Q: What does PBEsol on HSE06 geometries give for an O vacancy (charge +2; 4.5 Å into the orthorhombic Hf0.5Zr0.5O2 from the interface; nearest its centre are O at 2.1 Å, O at 2.3 Å and Zr at 2.3 Å) in a stack of orthorhombic Hf$_{0.5}$Zr$_{0.5}$O$_{2}$(100) film on an amorphous SiO$_{2}$ substrate (remark: atoms' shifts narrowly missed their lab check; one small model of the interface; the alloy is an ordered stand-in)?
A: The defect-induced initial-state O 1s CLS of a single atom at 3.3 Å from the centre of the defect is 0.21 eV, the defect-induced initial-state Hf 4f CLS of a single atom at 3.4 Å from the centre of the defect is 0.18 eV, the defect-induced initial-state O 1s CLS of a single atom at 3.4 Å from the centre of the defect is 0.20 eV and the defect-induced initial-state Zr 3d CLS of a single atom at 3.5 Å from the centre of the defect is 0.39 eV.

Task: estimate the PBEsol on HSE06 geometries result for N on O's site with added H (charge 0; 6.8 Å into the amorphous InGaZn4O7 from the interface; nearest its centre are H at 1.4 Å, N at 1.4 Å and O at 1.6 Å) in a stack of amorphous Al$_{2}$O$_{3}$ on an amorphous InGaZn$_{4}$O$_{7}$ substrate (remark: atoms' shifts narrowly missed their lab check; one small model of the interface; includes a wider rearrangement of the stack).
Answer: defect-induced initial-state O 1s CLS of a single atom at 1.6 Å from the centre of the defect 0.79 eV, defect-induced initial-state Ga 2p CLS of a single atom at 2.0 Å from the centre of the defect -0.03 eV, defect-induced initial-state Zn 2p CLS of a single atom at 2.0 Å from the centre of the defect 0.14 eV, defect-induced initial-state Zn 2p CLS of a single atom at 2.1 Å from the centre of the defect 0.66 eV, defect-induced O 1s BE shift without final-state effects (one atom 2.6 Å from the defect center, lower signed value of the 2 site types there) -0.35 eV and change in O 1s binding energy on introducing the defect (initial-state model, single atom, higher in value of 2 kinds of site 2.6 Å from the defect centre) 0.07 eV